First-principles data

1. RuO2(110) at zero adsorbate coverage, etch step ClF3(g) → ClF (near the surface, with no covalent bond to it) + 2 F (each on 1 Ru) (ClF3 breaking its Cl-F bond), periodic surface cell, 1.18 nm² in area: rev-vdW-DF2//r2SCAN+rVV10 (remark: not checked against measurements; its electronic state is in doubt; r2SCAN+rVV10's magnetism here may be an artefact) energy of reaction, separated reactants to product -4.29 eV
2. H-containing amorphous SiBCN (8 at.% H, simulated as Si28B24N54C8H10), reaction B-C + CH3OH → B-OCH3 + H-C of one molecule with one B-C bond, one representative bond, d(B–C) = 1.6 Å, attacked B bound to 2 N + 1 C, leaving C to 2 B + 2 Si, angles to the bond at C = 92°, 118°, 121°: r2SCAN+rVV10 (remark: this method missed its lab check on reaction energies; the glass is a bond-switching model; this glass's gap and easiest reactions may be those of defects) ΔE_rxn (vs. free molecule + empty glass, negative = favourable) 1.33 eV